Simulation summary

Calculations on one impact of a neutral 25 eV F atom on bare Si(100)-p(2×2) surface with asymmetric dimers (incident along the normal, on a line that passes 1.79 Å from Si at the top and 0.84 Å from Si 1.4 Å below the top, slab at 0 K, at the moment of the greatest force on the projectile) with RPBE on r2SCAN geometries (remark: not checked against measurements; one trajectory, not a mean) yield a potential energy U, with U = 0 for the slab at rest and the projectile infinitely far away of 5.84 eV.